Sc2NiAs (Amm2) by r2SCAN -> magnitude of the As quadrupole coupling constant 32.8 MHz, highest pure quadrupole resonance frequency of arsenic 16.5 MHz
KCs2P (No. 194) by r²SCAN+rVV10 -> magnitude of the K quadrupole coupling constant 6.82 MHz, highest pure quadrupole resonance frequency of potassium 3.41 MHz, P-site Vzz 0.41 ×10²¹ V/m², quadrupole asymmetry parameter for phosphorus 0.00
MoScGe (No. 62) by r2SCAN -> magnitude of the Mo quadrupole coupling constant 2.73 MHz, highest pure quadrupole resonance frequency of molybdenum 0.746 MHz, Ge-site Vzz -4.39 ×10²¹ V/m², quadrupole asymmetry parameter for germanium 0.15, magnitude of the Ge quadrupole coupling constant 20.8 MHz, highest pure quadrupole resonance frequency of germanium 3.46 MHz
RbBaCO3F (No. 187) by r2SCAN -> magnitude of the Ba quadrupole coupling constant 1.05 MHz, highest pure quadrupole resonance frequency of barium 0.527 MHz, C-site Vzz 3.17 ×10²¹ V/m², quadrupole asymmetry parameter for carbon 0.00, O-site Vzz -11.6 ×10²¹ V/m², quadrupole asymmetry parameter for oxygen 0.98